crystal  space group  case  functional  result
ZrGeO3  R-3  -  r2SCAN+rVV10  bulk modulus K 43 GPa
CdIn2GeAs4  I-42m  -  HSE06+D3  calculated band gap Eg 0.65 eV
Mg3ZnSe4  P-43m  -  r2SCAN+rVV10, without spin-orbit coupling, over all directions  effective mass of electrons 0.20 m₀
Co2Si-type Sr2Ge  -  -  r2SCAN+rVV10  theoretical density 4.14 g/cm^3; energy relative to the most stable decomposition products -62 meV/atom; atomization energy per atom 3.31 eV per atom
Ta2Ni3  P4/nmm  -  DFT (r2SCAN)  atomic volume 13.4 Å³ per atom
Ho2RuIr3  P63/mmc  -  DFT (r2SCAN)  theoretical density 15.89 g/cm^3; energy relative to the most stable decomposition products -18 meV/atom; electronic DOS g(EF) 0.75 per eV per atom
ScMg11Cd  C2/m  -  DFT (r2SCAN)  atomic volume 22.7 Å³ per atom
Ca2Pt7InP3  I-4m2  (116)-oriented surface  DFT (r2SCAN)  γ_surf 1.05 J/m²